Q: What does PBEsol on HSE06 geometries give for As on Si's site next to B on Si's site in α-quartz SiO2 (P3221) (charge -1, spin 1/2, about C1 symmetry, nucleus: O with 1 Si at 1.61 Å and 1 As at 1.76 Å, 1.76 Å from the atom with the most spin) (remark: this charge is never the stable one)?
A: The isotropic ¹⁷O hyperfine constant A_iso is -24.6 MHz, the ¹⁷O anisotropic HFCC A_aniso (A∥ = A_iso + 2A_aniso) is -5.32 MHz, the oxygen-17 quadrupole coupling constant (QCC) is -7.35 MHz and the spin density integrated over the atom's Voronoi cell is 0.031 electrons.

Task: estimate the PBEsol on HSE06 geometries result for Co on Hf's site in monoclinic HfO2 (P21/c) (charge +1, spin 1, about C1 symmetry, nucleus: O with 1 Co at 1.83 Å and 2 Hf at 2.11 to 2.16 Å, 1.83 Å from the atom with the most spin) (remark: a lower, rearranged state exists; the ground state is unsure; another electronic state than HSE06's).
Answer: isotropic ¹⁷O hyperfine constant A_iso -3.93 MHz, ¹⁷O anisotropic HFCC A_aniso (A∥ = A_iso + 2A_aniso) -11.5 MHz, oxygen-17 quadrupole coupling constant (QCC) -5.48 MHz and spin density integrated over the atom's Voronoi cell 0.130 electrons